Computed values

tetragonal (P42/nmc) ZrO2 with Ti on 6.25% of the cation sites, clamped to the polar phase's (001) plane at +1% biaxial strain, in its own lowest orientation, one quasi-random Zr30Ti2O64 cell
functional: HSE06 on r²SCAN+rVV10 geometries
remark: the same calculation in r2SCAN+rVV10 missed its lab check; the tetragonal cell is distorted, and is tetragonal only on average
energy relative to the polar orthorhombic Pca2_1 film: 16.4 meV per formula unit

Si-substituted Pbca HfO2 (antipolar orthorhombic), Si/(all cations) = 6.25%, film constrained in plane to the (001) net of the polar phase, biaxially strained by 0%, own lowest-energy orientation, alloy modeled by one Hf30Si2O64 SQS
functional: r2SCAN
remark: not checked against measurements
energy relative to the polar orthorhombic Pca2_1 film: 39.3 meV per formula unit